A lithium substitutional on cobalt in cubic MnCo2Sn (Fm-3m, no. 225) (25% Li) was studied in PBEsol, where its DOS near EF (about ±0.4 eV) equals 0.523 states/eV per atom, its spin polarization near EF equals 15.72 %, its M_tot per cell equals 8.784 μB and its maximum site-projected spin moment equals 3.197 μB.
rhombohedral Ag5Sn (R32, no. 155) was studied in HSE06, where its DOS near EF (about ±0.4 eV) equals 0.247 states/eV per atom.
tetragonal Ti2NbMn3 (P4/mmm, no. 123) was studied in r²SCAN (remark: doubtful), where its DOS near EF (about ±0.4 eV) equals 0.689 states/eV per atom, its spin polarization near EF equals -49.17 % and its maximum site-projected spin moment equals 2.907 μB.
Within r²SCAN, tetragonal Rh3NiAl2 (P4/mmm, no. 123) is found to have a DOS near EF (about ±0.4 eV) of 0.515 states/eV per atom, a spin polarization near EF of -51.45 % and a maximum site-projected spin moment of 1.102 μB.